Calculated properties

CaRh2Zn3 (P6/mmm) by r2SCAN => ρλ product along the least favorable axis 37.5 ×10⁻¹⁶ Ω m²
SbZr5 (Cmmm) by r2SCAN => ρλ product along the least favorable axis 19.9 ×10⁻¹⁶ Ω m²
Al2Ga2In (P4/mbm) by r2SCAN => ρλ product along the least favorable axis 9.78 ×10⁻¹⁶ Ω m²
CoIr2MnTa2Zn2 (P-4m2) by r2SCAN => ρλ product along the least favorable axis 26.0 ×10⁻¹⁶ Ω m², current spin polarization 21 %
Co2TiY2 (Immm) by r2SCAN => ρλ product along the least favorable axis 46.2 ×10⁻¹⁶ Ω m²
Ni2BiS (Pmma) by r2SCAN+rVV10 => ρλ product along the least favorable axis 41.7 ×10⁻¹⁶ Ω m²
Au3InLa2Zn4 (P-4m2) by r2SCAN => ρλ product along the least favorable axis 29.7 ×10⁻¹⁶ Ω m²
InRhZr6 (R-3) by r2SCAN => ρλ product along the least favorable axis 17.2 ×10⁻¹⁶ Ω m²
Ca2La3Ru (Immm) by r2SCAN => ρλ product along the least favorable axis 32.4 ×10⁻¹⁶ Ω m²
Ba2AgSi3 (Fmmm) by r2SCAN => ρλ product along the least favorable axis 198 ×10⁻¹⁶ Ω m²
Ag2Au9Ge (P4/mmm) by r2SCAN => ρλ product along the least favorable axis 13.5 ×10⁻¹⁶ Ω m²
As2BiSr2 (P4/mbm) by r2SCAN+rVV10 => ρλ product along the least favorable axis 35.8 ×10⁻¹⁶ Ω m²
Ca8Ga2Sn (C2/m) by r2SCAN => ρλ product along the least favorable axis 57.1 ×10⁻¹⁶ Ω m², current spin polarization 48 %
Al5Au13 (C2/m) by r2SCAN => ρλ product along the least favorable axis 17.4 ×10⁻¹⁶ Ω m²
MoRu3 (Imm2) by r2SCAN => ρλ product along the least favorable axis 7.45 ×10⁻¹⁶ Ω m²
Ga15InMg4 (P4/mmm) by r2SCAN => ρλ product along the least favorable axis 10.2 ×10⁻¹⁶ Ω m²